Simulation summary

Calculations on an O atom (bonded to 2 In and 2 Ga; 3.81 Å from the defect) at interstitial H (charge -1; as H on metal; nearest metals Ga at 1.6 Å, In at 2.0 Å, Ga at 2.7 Å, In at 2.7 Å and Ga at 3.3 Å) in amorphous ternary oxide containing indium and gallium in a mole ratio of 1 to 1 with LAK on r2SCAN geometries (remark: such values missed their lab check; a learned potential made the glass; usually not the lowest form at this charge) yield a quadrupole coupling C_Q of ¹⁷O of 3.33 MHz.
With LAK on r2SCAN geometries, we obtain for an O atom (bonded to 4 Zn at 1.96 to 2.00 Å) (the higher in coupling of 2 such) in amorphous ternary oxide containing gallium and zinc in a mole ratio of 1 to 5 (defect-free, quenched sample 4) (remark: such values missed their lab check; a learned potential made the glass; the sign means little, as η is near 1) a quadrupole coupling C_Q of ¹⁷O of -1.48 MHz.
Calculations on an O atom (bonded to 3 In and 1 Zn; 2.96 Å from the defect) at an O vacancy (charge +2; the missing O was bonded to 3 In and 1 Zn; nearest metals Zn at 1.3 Å, In at 2.3 Å, In at 2.4 Å, In at 2.9 Å and Zn at 3.2 Å) in amorphous ternary oxide containing indium and zinc in a mole ratio of 5 to 1 with LAK on r2SCAN geometries (remark: such values missed their lab check; a learned potential made the glass; includes a lasting rearrangement of the glass) yield a quadrupole coupling C_Q of ¹⁷O of 4.32 MHz.
Calculations on an O atom (bonded to 2 In, 1 Ga and 1 Zn; 3.97 Å from the defect) at an O vacancy with one H 3.9 Å away (charge -1; as H on metal; the missing O was bonded to 1 In and 2 Ga; the metals nearest to the vacant site are In at 1.4 Å, Ga at 1.7 Å, Zn at 2.2 Å, Ga at 2.8 Å and Zn at 3.6 Å) in a-InGaZnO (In:Ga:Zn = 1:2:1) with HSE06 on r2SCAN geometries (remark: such values missed their lab check; a learned potential made the glass; metals trap two of the electrons, and in HSE06 such forms are almost never as stable as charge +1) yield a quadrupole coupling C_Q of ¹⁷O of -2.84 MHz.
Calculations on an O atom (bonded to 4 In; 3.48 Å from the defect) at interstitial H (charge -1; as H on metal; nearest metals In at 1.8 Å, In at 1.9 Å, In at 2.9 Å, In at 3.0 Å and Ga at 3.7 Å) in amorphous ternary oxide containing indium and gallium in a mole ratio of 2 to 1 with r²SCAN (remark: such values missed their lab check; a learned potential made the glass; usually not the lowest form at this charge) yield a quadrupole coupling C_Q of ¹⁷O of 1.61 MHz and a field-gradient asymmetry η of 0.60.
Calculations on an O atom (bonded to 1 In, 2 Ga and 1 Zn at 1.82 to 2.52 Å) in a-InGaZnO (In:Ga:Zn = 1:4:1) (defect-free, quenched sample 4) with r2SCAN with semicore states (remark: such values missed their lab check; a learned potential made the glass; the sign means little, as η is near 1) yield a quadrupole coupling C_Q of ¹⁷O of 4.23 MHz.
Calculations on an O atom (bonded to 4 In; 3.48 Å from the defect) at interstitial H (charge -1; as a hydroxyl; nearest metals Zn at 2.6 Å, In at 2.7 Å, Ga at 3.4 Å, Ga at 3.5 Å and Zn at 3.6 Å) in low-density amorphous InGaZnO₄ (5.24 g/cm³) with r²SCAN (remark: such values missed their lab check; a learned potential made the glass; metals trap two of the electrons, and in HSE06 such forms are almost never as stable as charge +1; includes a lasting rearrangement of the glass) yield a quadrupole coupling C_Q of ¹⁷O of 2.27 MHz and a field-gradient asymmetry η of 0.81.
With LAK on r2SCAN geometries, we obtain for an O atom (bonded to 2 In and 1 Ga; 3.00 Å from the defect) at interstitial H (charge -1; as H on metal; nearest metals In at 1.7 Å, In at 2.1 Å, In at 2.9 Å, Ga at 3.0 Å and In at 3.6 Å) in amorphous ternary oxide containing indium and gallium in a mole ratio of 3 to 1 (remark: such values missed their lab check; a learned potential made the glass; usually not the lowest form at this charge; includes a lasting rearrangement of the glass) a quadrupole coupling C_Q of ¹⁷O of 4.54 MHz.